DFT results

HgGe(PO4)2 [C2/m] by HSE06 hybrid DFT → electronic permittivity 2.82, lowest optical vibration at Γ 63 cm⁻¹, highest vibration at Γ, with the longitudinal shift 1238 cm⁻¹
CuHg2BS4 [I-42m] by r2SCANh → electronic permittivity 7.96, lowest optical vibration at Γ 37 cm⁻¹, highest vibration at Γ, with the longitudinal shift 604 cm⁻¹
weberite Ca2Sb2O7 by r2SCAN meta-GGA → electronic permittivity 3.66, lowest optical vibration at Γ 82 cm⁻¹, highest vibration at Γ, with the longitudinal shift 837 cm⁻¹
ZnAl2GeN4 [Pmn21] by r2SCAN meta-GGA → electronic permittivity 4.79, lowest optical vibration at Γ 141 cm⁻¹, highest vibration at Γ, with the longitudinal shift 866 cm⁻¹
Cu2BeGeSe4 [I-4] by r2SCAN meta-GGA → electronic permittivity 10.40, lowest optical vibration 69 cm⁻¹, highest vibration at Γ, with the longitudinal shift 480 cm⁻¹, largest principal refractive index 3.24, mean Born charge of Ge 2.72 e
Zn3TeSe2 [Cc] by HSEsol → electronic permittivity 6.65, lowest optical vibration at Γ 51 cm⁻¹, highest vibration at Γ, with the longitudinal shift 245 cm⁻¹
TiSn2O4 [P42/mbc] by r2SCAN0 → electronic permittivity 5.58, lowest optical vibration at Γ 52 cm⁻¹, highest vibration at Γ, with the longitudinal shift 692 cm⁻¹
α-BaHf(PO4)2 by HSE06 hybrid DFT → electronic permittivity 2.71, lowest optical vibration at Γ 34 cm⁻¹, highest vibration at Γ, with the longitudinal shift 1216 cm⁻¹
β-Ga2O3 [C2/m] by r2SCAN0 → electronic permittivity 3.42, lowest optical vibration at Γ 116 cm⁻¹, highest vibration at Γ, with the longitudinal shift 828 cm⁻¹; vs lab value: electronic permittivity = 3.7 (square of refractive index)
TaNb2O6 [P21/c] by HSE06 hybrid DFT → electronic permittivity 7.14, lowest optical vibration at Γ 97 cm⁻¹, highest vibration at Γ, with the longitudinal shift 832 cm⁻¹
ZnScGaO4 [R3m] by r2SCAN meta-GGA → electronic permittivity 4.03
CuV2O6 [P-1] by HSE06, on the structure from r2SCAN+U → electronic permittivity 4.50